Simulation summary

* MoMn2B4 (No. 71), (1 0 0) slab, 7.5 Å film: HSE06 hybrid DFT (remark: doubtful: it includes the strain energy of another functional's geometry) surface energy 2.83 J/m²
* RhPt2Ni2Al5 (No. 123), (1 1 0) slab, 4.2 Å film: DFT (PBEsol) surface energy 1.72 J/m²
* MgNbRuAl (No. 216), (1 1 0) slab, 17.7 Å film: DFT (PBEsol) surface energy 2.04 J/m²
* LaPd4Sn2 (No. 136), (1 0 0) slab, 8.0 Å film: DFT (PBEsol) surface energy 1.14 J/m²
* Na2ZrSe3 (No. 12), (0 1 0) slab, 17.9 Å film: mBEEF (remark: doubtful: it includes the strain energy of another functional's geometry) surface energy 0.68 J/m²
* NbW2Mo4 (No. 69), (1 1 0) slab, 3.9 Å film: r2SCAN meta-GGA surface energy 3.21 J/m²
* IrPdCuGa (No. 216), (1 1 0) slab, 4.2 Å film: optB88-vdW (remark: doubtful: it includes the strain energy of another functional's geometry) surface energy 1.63 J/m²
* CaScCu2Ga2 (No. 164), (11-20) slab, 4.3 Å film: r2SCAN meta-GGA surface energy 1.38 J/m²
* Pt3Sn (No. 194), (10-10) slab, 9.8 Å film: PET-MAD-S 1.6 (machine-learned potential) surface energy 1.30 J/m²
* CaY2Ag6 (No. 191), (10-10) slab, 14.0 Å film: HSE06 hybrid DFT (remark: doubtful: it includes the strain energy of another functional's geometry) surface energy 0.97 J/m²
* MnCoPt2Ni2 (No. 10), (0 0 1) slab, 12.7 Å film: DFT (PBEsol) surface energy 1.65 J/m²
* VIr3In2 (P4/mmm), (110) surface, 4.1 Å film: DFT (PBEsol) surface energy 1.89 J/m²